trigonal Ti₄Se₅Te₃ (P3m1, #156) | rVV10 | theoretical band gap 0.0 eV
rhombohedral Ca₂NBr (R3̄m, #166) | r²SCAN (remark: without LO-TO splitting) | highest zone-center phonon 417 cm-1
orthorhombic Nb₁₁Ni intermetallic (Immm, #71) | SevenNet-0 (machine-learned potential) | shear modulus (Hill average) 13.31 GPa | Young's modulus (Hill average) 38.95 GPa | Poisson's ratio (Hill average) 0.464 | longitudinal speed of sound in a polycrystal 4.815 km/s | transverse speed of sound in a polycrystal 1.255 km/s | elastic Debye temperature 163.7 K
rhombohedral SnSi₄C₅ (R3m, #160) | r²SCAN | formation energy 0.0 eV/atom
trigonal Sc₂AgGa₃ intermetallic (P3m1, #156) | r²SCAN | density of states within about 0.2 eV of the Fermi level 0.245 states/eV per atom
cubic Tl₃VSe₄ (thallium vanadium selenide) (I4̄3m, #217) | DD-r²SCANH | theoretical smallest direct gap 2.617 eV
trigonal GeGaAsSe (P3m1, #156), with the lattice vectors of GeGaAsS | rev-vdW-DF2 | theoretical smallest direct gap 0.425 eV
Ta₂GaC MAX phase, (0001) in-plane biaxial strain of +1.2% | HISS+SOC | theoretical band gap 0.0 eV
rhombohedral CsInO₂ (cesium indium oxide) (R3̄m, #166) | PBEsol (remark: without LO-TO splitting) | highest zone-center phonon 448 cm-1
cubic PdCuGa₂ intermetallic (Fm3̄m, #225) | RPA@r²SCAN | formation energy -0.3 eV/atom
tetragonal TaCo₂Al intermetallic (P4/mmm, #123) | LDA | volume 12 Å³/atom
Mg2Sc2MoWO8 (C2/m), +0.75% uniaxial strain along [010] | r²SCAN (remark: not the ground state) | volume 12 Å³/atom